Computed values

With MEAM (force field), we obtain for rock-salt titanium nitride (space group Fm$\bar{3}$m) (+2% strain along the [001] axis, no transverse cell relaxation) a lowest ω$_{opt}$(Γ) (< 0 if imaginary) of 481.3 1/cm. With rigid-ion Morse (force field), we obtain for rhombohedral barium titanate (space group R3m) (+1.6% (10$\bar{1}$0) biaxial strain, out-of-plane dimension fixed) a lowest ω$_{opt}$(Γ) (< 0 if imaginary) of 178.6 1/cm. Calculations on MoPbS$_{4}$ (space group Cmmm) with PET-OMAD-S (machine-learned potential) yield a lowest ω$_{opt}$(Γ) (< 0 if imaginary) of -97.23 1/cm. With DFT-PBEsol, we obtain for silver chloride (AgCl) (space group P6$_{3}$mc) a lowest ω$_{opt}$(Γ) (< 0 if imaginary) of 14.86 1/cm. Calculations on a 2D form of Te$_{4}$TiZr (-1.2% in-plane biaxial strain) with DFT-PBEsol (remark: doubtful) yield a lowest ω$_{opt}$(Γ) (< 0 if imaginary) of -25.43 1/cm. With DFT-PBEsol, we obtain for Li$_{2}$Sr (space group Fd$\bar{3}$m) a lowest ω$_{opt}$(Γ) (< 0 if imaginary) of 99.39 1/cm. With WC, we obtain for Mg$_{2}$O$_{6}$SnZr (space group P4/mmm) a lowest ω$_{opt}$(Γ) (< 0 if imaginary) of -257.5 1/cm. Calculations on CoRuV4 (space group P4/mmm) with SevenNet-0 (machine-learned potential) yield a lowest ω$_{opt}$(Γ) (< 0 if imaginary) of 26.83 1/cm. Calculations on BaMgO$_{6}$SrTe (space group F$\bar{4}$3m) with DFT-PBEsol yield a lowest ω$_{opt}$(Γ) (< 0 if imaginary) of -45.49 1/cm, a one-third of the trace of the high-frequency dielectric tensor of 3.920, a n$_{∞}$ (orientational average) of 1.980 and a birefringence (n$_{e}$ − n$_{o}$) of 0.000. Calculations on 1T-titanium ditelluride ((0001)-plane biaxial strain: -2.4%) with vdW-DF2 yield a lowest ω$_{opt}$(Γ) (< 0 if imaginary) of 87.93 1/cm. With PET-OMat-S (machine-learned potential), we obtain for NbW2CN2 (space group P3m1) a lowest ω$_{opt}$(Γ) (< 0 if imaginary) of 22.14 1/cm. With BLYP, we obtain for a 2D form of indium(III) iodide (InI$_{3}$) a lowest ω$_{opt}$(Γ) (< 0 if imaginary) of 31.70 1/cm.